Calculated properties

1. Cu2PdGeSe4 in I-42m, P substituting for Se, 1 in 16: HSE06 (remark: doubtful: the cells may differ in a second way, such as a distortion that only some of them made, so their differences needn't come from the stated change) density of states within about 0.4 eV of the Fermi level 0.238 states/eV per atom